Computed values

ωB97M-V//r2SCAN+rVV10 gives the reaction Ca* + TiF4(g) → [1 Ti in Ca's place, with 2 F adsorbed]* + CaF2(g) at a top Ca atom (originally bonded to 5 O) on bare CaO(100) (1.37 nm² cell) (remark: not checked against measurements) a reaction energy ΔE of the surface conversion of -0.05 eV. HSE06-D3(BJ)//r2SCAN+rVV10 gives the reaction Ti* + 2 GaCl3(g) → [2 Ga in Ti's place, with 2 Cl adsorbed]* + TiCl4(g) at a top Ti atom (originally bonded to 5 O) on bare rutile TiO2(110) (1.15 nm² cell) (remark: not checked against measurements; sensitive to the slab's thickness; the new atom lies far from the old one's site) a reaction energy ΔE of the surface conversion of -1.11 eV.